DFT results

crystal; space group; method; result; expt.
Ti2MgCaO6; P42/nmc; DFT-HSE06; theoretical minimum direct band gap 3.90 eV; -
ErNiSi; Pnma; DFT-r2SCAN; average energy of a set of vacancies 1.98 eV; -
G-phase Co16Hf6Ge7; -; DFT-r2SCAN; "mass per unit volume 11.02 g/cm^3; formation energy ΔEcp relative to the most competing phases 23 meV atom⁻¹; atomisation energy per atom 5.25 eV/atom; total DOS at the Fermi energy 0.38 per eV per atom"; -
BeZn2O3; Imm2; r2SCAN+rVV10; "mass per unit volume 5.27 g/cm^3; formation energy ΔEcp relative to the most competing phases 59 meV atom⁻¹; atomisation energy per atom 4.67 eV/atom"; -
ZrMgN2; R-3m; r2SCAN+rVV10; formation energy per atom -1.66 eV/atom; -
SrSi2; P4332; DFT-r2SCAN; net spin moment 0.00 μ_B/atom; -
ZnMg5O6; C2/m; DFT-r2SCAN; "shear modulus 122 GPa; Young's modulus 295 GPa"; -
gudmundite (FeSbS); -; r2SCANh; "theoretical minimum direct band gap 1.63 eV; theoretical E_gap with SO coupling 1.40 eV; mass per unit volume 7.13 g/cm^3; formation energy ΔEcp relative to the most competing phases 308 meV atom⁻¹"; density = 6.91 g/cm³ (gudmundite, calculated from X-ray cell)